Simulation summary

Mg3HgO4 (Pmmm)
functional: BLYP+D3
atomic volume: 11.2 A^3/atom

SnPt2Ca (P4/mmm, no. 123)
functional: GGA-PBEsol
atomic volume: 18.6 A^3/atom

Ni2PtMo (I4/mmm, no. 139)
functional: r²SCAN
atomic volume: 12.9 A^3/atom

CGe8Si3 (P3m1, no. 156)
functional: HSE
atomic volume: 20.2 A^3/atom

Hf2TaNbGe2 (Immm)
functional: r²SCAN
atomic volume: 18.2 A^3/atom

Ir3RhCu (Cm)
functional: GGA-PBEsol
atomic volume: 13.5 A^3/atom

RhClI2 (C2/m, no. 12)
functional: r2SCAN+D3(BJ)
atomic volume: 29.8 A^3/atom

Au3Pt (Pmm2, no. 25)
functional: EAM (force field)
atomic volume: 16.5 A^3/atom

AuIn (P21/m)
functional: r²SCAN
atomic volume: 21.1 A^3/atom

WMoN (Pmmn, no. 59)
functional: SevenNet-0 (machine-learned potential)
atomic volume: 12.3 A^3/atom

ZnCd3Se4 (I-42m, no. 121)
functional: MACE-MPA-0 (machine-learned potential)
atomic volume: 28.5 A^3/atom

half-Heusler PtHfGe, +2.4% uniaxial strain along [001]
functional: GGA-PBEsol
atomic volume: 19.0 A^3/atom